DFT results

Si-terminated MoSi2(10-11) slab (hexagonal bulk structure) with SiBr2 adsorbed by detailed balance with unit sticking on r²SCAN+rVV10//rev-vdW-DF2 (remark: the same calculation in rev-vdW-DF2 missed its lab check on binding energies; some starts fell apart, so it may be short-lived) -> log10 k_des (s⁻¹) at 200 °C -11.5, log10 k_des (s⁻¹) at 300 °C -6.6, log10 k_des (s⁻¹) at 400 °C -3.1
wurtzite Al0.75Sc0.25N with Zn on 8.33% of the cation sites and Si on 8.33% of the cation sites, stress-free, one quasi-random Al28Sc12Si4Zn4N48 cell by r²SCAN+rVV10 -> average Born effective charge of Zn perpendicular to the c axis 1.85 e, mean transverse (Born) effective charge Z*T of Zn for displacement and polarization along c 1.96 e, average Born effective charge of N perpendicular to the c axis -2.71 e, mean transverse (Born) effective charge Z*T of N for displacement and polarization along c -2.87 e
bare Cu(110), full inhibitor layer of aniline (bound by aniline → C6H6N* + ½ H2), 1.08 nm² cell, 3.7 molecules per nm² by r²SCAN+rVV10 (remark: this method missed its lab check on layers' densities and losses) -> mean per-molecule reaction energy (ΔE) -1.19 eV, reaction energy for reinstating the most weakly bound molecule in the layer -1.17 eV
monoclinic diarsenic triselenide (#12), Cl_Se defect, on the 4i site with 3 As neighbours at a mean 2.62 Å by HSE06 (remark: this method missed its lab check) -> highest stable charge q 1 e, lower end of the stable charge-state range -1 e
Al,Ta-codoped polar orthorhombic ZrO2 (Pca2₁) with 12.5% Al and 12.5% Ta on the cation sites, stress-free, one quasi-random Zr24Al4Ta4O64 cell by LDA (remark: not checked against measurements) -> calculated band gap (counting any defect levels) 3.5 eV
reaction Al(C2H5)* → Al* + C2H5* on Al-terminated γ-TiAl(110) by rev-vdW-DF2 (remark: this method missed its lab check) -> activation energy from the adsorbed reactant 1.17 eV
hydroxylated α-Al2O3(0001), with 15.3 bridging OH per nm², Zr atom (bonded to 4 Cl, and to 3 O of the surface) of intact adsorbed ZrCl4, coverage 0.73 per nm² by PBEsol ΔSCF on r²SCAN+rVV10 geometries (remark: not checked against measurements; less sure for a transition metal in a compound) -> Zr 3d5/2 binding energy shift relative to Zr bonded to 4 Cl in gas-phase ZrCl4 -2.90 eV
polar orthorhombic ZrO2 (space group 29) with cation-site Ga at 6.25% and compensating O vacancies on 1.56% of the O sublattice, (001) film at +2% biaxial strain, one quasi-random Zr30Ga2O63 cell, single domain, axis 1 the long one and 3 along the polarization as counted from fluorite by r²SCAN (remark: not checked against measurements; the polar phase is strongly distorted) -> piezoelectric coefficient e33 -1.76 C/m2, piezoelectric coefficient e31 -2.69 C/m2, piezoelectric coefficient e32 -1.98 C/m2, piezoelectric coefficient e15 -0.51 C/m2, piezoelectric coefficient e24 0.79 C/m2
HfO2 on In-terminated InP(001), In atom (bonded to 1 H at 1.75 Å, 2 O at 2.19 to 2.43 Å and 2 P at 2.51 to 2.58 Å; 0.9 Å into the InP from the interface) in a stack by r²SCAN ΔSCF on HSE06 geometries (remark: atoms' shifts narrowly missed their lab check; one small model of the interface) -> In 3d BE shift (reference: mean peak position inside the InP) -0.30 eV
a-InGaZnO4 at a low density of 5.24 g/cm³, In atom (neighbours O at 2.01, 2.02, 2.11 and 2.12 Å; nearest metal Ga at 3.24 Å; 2.64 Å from the defect) at interstitial H (charge +1; as a hydroxyl; nearest metals Zn at 2.4 Å, In at 2.6 Å, In at 2.9 Å, In at 3.1 Å and Ga at 3.2 Å) by r²SCAN (remark: such values missed their lab check, which had only other elements; a learned potential made the glass; the sign means little, as η is near 1) -> ¹¹⁵In quadrupole coupling C_Q (eQV_zz/h) 255 MHz, η (EFG) 0.96
Br⁻ formation from gaseous SbOBr2 by electron-induced ion-pair dissociation, leaving SbOBr⁺ by r²SCAN-D4//ωB97X-D3(BJ) (remark: not checked against measurements) -> 0 K thermochemical threshold energy 7.74 eV
bare Co(0001), reaction Hf(NO3)4 → HfN4O12* (with its ring open), 0.84 nm² cell by rev-vdW-DF2//r²SCAN+rVV10 (remark: not checked against measurements) -> energy of the adsorbed products relative to the separated reactants, with surface annealing -4.05 eV
LaScO3 perovskite, (001) film at 0% biaxial strain, space group Pnma, pseudocubic axes a ≤ b by PBEsol (remark: not checked against measurements) -> a-axis lattice constant 4.027 angstrom, lattice parameter b 4.027 angstrom, c-axis lattice constant 4.030 angstrom, V/Z 65.34 Å3, average inter-octahedral bond angle at the shared anions 148.0 degrees, greatest deviation of any interaxial angle from 90° 1.3 degrees
CO adsorbed on the fluorinated wurtzite ZnO(10-10) surface with a surface F density of 11.9 nm⁻², coverage 0.75 per nm², intact by RPBE-D3//r²SCAN+rVV10 (remark: not checked against measurements; the surface is metastable, as it has a lower form; a bond of the surface opens) -> E_ads (negative for stable adsorption) 0.08 eV
polar orthorhombic (Pca21) ZrO2 with Ca on 9.38% of the cation sites and compensating vacancies on 4.69% of the O sites, stress-free, one quasi-random Zr29Ca3O61 cell by HSE06 (remark: not checked against measurements; the polar phase is strongly distorted) -> calculated band gap (counting any defect levels) 5.3 eV
CH3C(CH3)NH2(a) → CH3C(CH2)NH2(a) + H(a) on the Rh(111) facet by harmonic transition-state theory on r²SCAN+rVV10//rev-vdW-DF2 (remark: the same calculation in rev-vdW-DF2 missed its lab check on barriers; the slab's lower magnetic state isn't used) -> log10 of the forward rate constant in s⁻¹ at 200 °C 8.2, log10 of the forward rate constant in s⁻¹ at 300 °C 9.0, log10 of the forward rate constant in s⁻¹ at 400 °C 9.6, log10 of the reverse rate constant in s⁻¹ at 300 °C, per site at unit coverages 5.5
the gas-phase ligand exchange Ta(CH3)3Cl2 + AlH3 → TaH(CH3)2Cl2 + AlH2(CH3) by ωB97X-D3(BJ) -> Ta–C bond distance (reacting bond, first reactant) 2.14 angstrom, first-reactant Mayer bond order for the Ta–C bond that undergoes reaction 1.10, Hirshfeld charge of Ta in the first reactant 0.68 e, length of the aluminum–hydrogen bond that reacts in the second reactant 1.59 angstrom, Mayer bond order of the second reactant's reacting aluminum–hydrogen bond 0.95, q(Al) (Hirshfeld, second reactant) 0.49 e
Si4O5N2 layer on Si(001), Si dangling bond (backed by three Si, a centre of the Pb family) near the interface, 0.9 Å into the Si from interface 1, total charge -1, reaction: Si-H + H in a bond of the channel → bare Si + H2 by HISS (remark: one path at one site in one model; the bonds that change differ from those named; the same calculation in HSE06 missed its lab check) -> energy of the initial state relative to the neutral dangling bond alone, H2 in the gas and an electron at the conduction edge of Si 0.13 eV, energy of the transition state relative to the neutral dangling bond alone, H2 in the gas and an electron at the conduction edge of Si 0.98 eV, energy of the final state relative to the neutral dangling bond alone, H2 in the gas and an electron at the conduction edge of Si 0.62 eV
O-site F dopant in amorphous InGaZnO (In/Ga/Zn = 3/1/1), at an O site originally bonded to Zn at 2.00 Å, Zn at 2.06 Å, In at 2.12 Å, In at 2.21 Å, Fermi level at the conduction band minimum, against ½F2 and ½O2 by DD-PBE0 (remark: a learned potential made the glass; not checked against measurements; one site in one model) -> charged-state formation energy (q = +1) -0.81 eV, charged-state formation energy (q = -1) 0.36 eV
amorphous In-Ga-Zn oxide (In:Ga:Zn = 3:1:2), In atom (bonded to 5 O; to 6 O without the defect; 2.46 Å from the defect) at an O vacancy (charge +2; the missing O was bonded to 3 In and 1 Ga; nearest metals Ga at 2.2 Å, In at 2.3 Å, In at 2.4 Å, In at 2.5 Å and Zn at 3.2 Å) by LAK on r²SCAN geometries (remark: such values missed their lab check, which had only other elements; a learned potential made the glass) -> ¹¹⁵In quadrupole coupling C_Q (eQV_zz/h) -165 MHz
4H-carborundum (#186), Cl_C defect, 4H polytype, hexagonal (h) C site, charge +3 by r²SCAN + T-matrix (remark: not checked against measurements; the defect's scattering is probably a little low; a weak resonance can come from the cell's size) -> resonance frequency for phonon scattering 6.7 THz
freestanding (100)-oriented monoclinic HfO2 (P21/c) thin film with a thickness of 6 cation layers, with 2 HF taken up on each face per 27 Å² cell by r²SCAN+rVV10 (remark: the same calculation in HSE06 missed its lab check; sensitive to the arrangement of H; the k-mesh can miss a band edge) -> average bulk-referenced IP of the two surfaces 7.96 eV
Cl-adsorbed InP(110) (θ = 10.9 Cl/nm², initially adsorbate-free surface), removal of one surface atom as PCl3(g), 1.47 nm² cell by rev-vdW-DF2//r²SCAN+rVV10 (remark: not checked against measurements; a rebuilt layer, which a real surface needn't reach; an upper bound) -> E_removal (easiest site found, any ligands from the surface) 2.20 eV
gaseous Se2, name: diselenium by ωB97M-V//ωB97X-D3(BJ) -> adiabatic electron affinity (AEA) 1.95 eV